Simulation summary

1. cubic palladium (#225), He(i), another low-energy configuration, He with 4 neighboring Pd, 1.61 Å from the closest Pd site of the perfect crystal: r²SCAN (remark: run without spin, though r2SCAN would give the crystal moments) d_min(He-Pd) 1.89 Å